- Al14 Ga1 Ge1 (space group Amm2): r²SCAN 4s orbital population per Ge atom (occupied states) 1.5, centroid of the occupied Ge 4s PDOS (E$_F$ = 0) -7.72 eV, 4p orbital population per Ge atom (occupied states) 2.7, centroid of the occupied Ge 4p PDOS (E$_F$ = 0) -4.25 eV
- Ba14 Ca1 N6 Na14 (space group Fm$\bar{3}$m): r²SCAN mean atoms-in-molecules (AIM) charge on Na -0.35 e, mean atoms-in-molecules (AIM) charge on Ba 1.04 e, mean atoms-in-molecules (AIM) charge on Ca 1.41 e, mean atoms-in-molecules (AIM) charge on N -1.85 e
- CoNi3Pt12 (space group P4/mmm): r²SCAN N(E$_F$) including spin-orbit coupling 1.24 per eV per atom, cohesive energy including spin-orbit coupling 5.09 eV/atom
- C$_3$H$_9$SBr (space group P2$_1$/m): r²SCAN+rVV10 electron mass 2° off the [101] direction 0.64 mₑ, b-axis electron effective mass 0.91 mₑ, electron mass 10° off the [10$\bar{1}$] direction 6.4 mₑ
- Co1 Mn1 Ta1 Ti1 (space group F$\bar{4}$3m): r²SCAN average Bader volume per Ti atom 9.5 Å³, average Bader volume per Ta atom 15.2 Å³, average Bader volume per Mn atom 15.1 Å³, average Bader volume per Co atom 14.8 Å³
- Hf3ZrRu4 (space group Pmmm): r²SCAN shear modulus 103 GPa, modulus of elasticity 265 GPa, Poisson's ratio 0.28, volumetric mass density 12.6 g/cm^3, bulk modulus 204 GPa, universal anisotropy factor A$_U$ 0.38
- Mg4 Mn1 S1 Te4 (space group I$\bar{4}$): r²SCAN+rVV10 energy above hull (E$_{hull}$) 36 meV/atom, E$_{coh}$ 3.42 eV/atom, volumetric mass density 3.79 g/cm^3, formation energy with SOC -1.027 eV/atom
- As3 Nb1 V2 (space group Pmc2$_1$): r²SCAN Nb-4d N(E$_F$) per eV per Nb atom 0.24, V-3d N(E$_F$) per eV per V atom 0.30, As-4s N(E$_F$) per eV per As atom 0.003, As-4p N(E$_F$) per eV per As atom 0.060
- S6 V5 (space group P$\bar{3}$1c): r²SCAN elastic stiffness C11 150 GPa, elastic stiffness C12 42.2 GPa, elastic stiffness C13 62.3 GPa, elastic stiffness C33 200 GPa, elastic stiffness C44 93.0 GPa, elastic stiffness C15 4.7 GPa
- Cu1 Mn1 Zn2 (space group P4/mmm): r²SCAN mean atoms-in-molecules (AIM) charge on Mn 0.43 e, mean atoms-in-molecules (AIM) charge on Cu -0.19 e, mean atoms-in-molecules (AIM) charge on Zn -0.12 e
- Fr1 K2 O8 P2 Yb1 (space group P$\bar{3}$m1): r²SCAN depth of the opposite-spin VBM below the overall VBM 0.16 eV, opposite-spin CBM relative to the overall CBM 4.59 eV
- Al3 Au1 Ga4 Sr2 (space group P$\bar{4}$m2): r²SCAN EFG tensor eigenvalue V$_{zz}$ for Sr 1.31 ×10²¹ V/m², Sr quadrupolar asymmetry parameter η$_Q$ 0.74, Sr NQCC (absolute value) 9.68 MHz, frequency of the uppermost Sr NQR line 1.54 MHz
- Ir1 Li4 O5 (space group P$\bar{1}$): r²SCAN average on-site plus induced spin moment μ$_s$ per Ir 2.83 μ_B
- NdCu4Al8 (space group I4/mmm): r²SCAN shear modulus 72.5 GPa, modulus of elasticity 179 GPa, Poisson's ratio 0.23, volumetric mass density 5.15 g/cm^3, bulk modulus 111 GPa, universal anisotropy factor A$_U$ 0.02
- Ag3 Au4 Mn1 (space group I4/mmm): r²SCAN plasma frequency 7.48 eV, v$_F$,rms 11.5 ×10⁵ m/s, ρ$_0$ × λ 10.7 ×10⁻¹⁶ Ω m², minimum plasma energy ħω_p 6.75 eV, ħω_p (max) 7.82 eV, ρλ product along the best axis 9.76 ×10⁻¹⁶ Ω m²
- Ag5 Sb1 Y6 (space group Immm): r²SCAN theoretical band gap with SOC 0.00 eV
- CeRh (space group Cmcm): r²SCAN plasma frequency 3.63 eV, v$_F$,rms 2.68 ×10⁵ m/s, ρ$_0$ × λ 12.0 ×10⁻¹⁶ Ω m², minimum plasma energy ħω_p 3.27 eV, ħω_p (max) 4.00 eV, ρλ product along the best axis 10.3 ×10⁻¹⁶ Ω m²
- Br6 Ca1 Cs4 (space group R$\bar{3}$c): r²SCAN+rVV10 valence-band separation E$_{v1}$ − E$_{v2}$ 0.00 eV
- Cu1 O8 W2 Zn1 (space group P1): HSE maximum absolute site-projected moment within Cu spheres 0.78 μ_B
- Ba1 Ca1 F7 Ni1 (space group P2$_1$/c): r²SCAN+U m$_e$* 19.00 mₑ
- Ta1 Zn8 Zr3 (space group R3m): r²SCAN logarithmic derivative of the magnetic moment with respect to volume 0.70, bulk modulus 125 GPa
- Fe1 In1 Sc2 (space group P4/mmm): r²SCAN formation energy -0.30 eV/atom
- Ba1 Br6 Cs2 Mn1 (space group Fm$\bar{3}$m): r²SCAN+U+rVV10 shifted to the HSE06 gap direct absorption edge (α = 10 μm⁻¹) 5.69 eV, direct-transition absorption coefficient α(589 nm) 0.00 per μm, photovoltaic efficiency limit of a 0.5 μm film from direct optical transitions 0.0 %
- Mg5 Sc1 (space group Cmmm): r²SCAN DOS(E$_F$) 0.58 per eV per atom